DFT results

Within EAM (force field), orthorhombic CuNiCo₂ (space group Pmm2) (-1.2% biaxial strain in the (001) plane) is found to have an energy relative to the unstrained structure of 2.839 meV per atom and an avg. in-plane stress (+ = tension) of -3.422 GPa.
tetragonal Co₆TaTi (space group P4/mmm) (+1.2% uniaxial strain along [100]) was studied in EAM (force field), where its energy relative to the unstrained structure equals 0.584 meV per atom and its tension-positive uniaxial stress equals 1.261 GPa.
Within PET-OMat-S (machine-learned potential), tetragonal ZnCd₂S₃ (space group I4̄m2) (+3% biaxial strain in the (001) plane, other dimensions held) is found to have an energy relative to the unstrained structure of 15.37 meV per atom and an avg. in-plane stress (+ = tension) of 3.195 GPa.
MgZn3O4 (space group P3m1) (+0.5% biaxial strain in the (0001) plane) was studied in PBEsol+D3, where its energy relative to the unstrained structure equals 0.384 meV per atom and its avg. in-plane stress (+ = tension) equals 0.972 GPa.
Within PET-OMat-S (machine-learned potential), CsCl-type rubidium chloride (+1% biaxial strain in the (110) plane) is found to have an energy relative to the unstrained structure of 0.554 meV per atom and an avg. in-plane stress (+ = tension) of 0.269 GPa.
wurtzite beryllium oxide (space group P6₃mc) (+3.6% biaxial strain in the (0001) plane, other dimensions held) was studied in Tersoff (force field), where its energy relative to the unstrained structure equals 31.21 meV per atom and its avg. in-plane stress (+ = tension) equals 17.39 GPa.
Sb2O5 (space group P21/c) (+0.8% biaxial strain in the (100) plane) was studied in PBEsol, where its energy relative to the unstrained structure equals 1.320 meV per atom and its avg. in-plane stress (+ = tension) equals 2.251 GPa.
Within MACE-MPA-0 (machine-learned potential), Sr2ZrRuO6 (space group I4/m) (-2% uniaxial strain along [001]) is found to have an energy relative to the unstrained structure of 4.093 meV per atom and a tension-positive uniaxial stress of -4.955 GPa.